MnGa₂Al₂ (space group Pn-3m)
functional: r2SCAN
maximum local magnetic moment: 1.90 Bohr magnetons
saturation magnetic polarisation J_s: 0.00 T
magnitude of the spin polarization at the Fermi level: 0.00 %
ferromagnetic stabilization energy relative to the lowest competing magnetic order: -155 meV per magnetic atom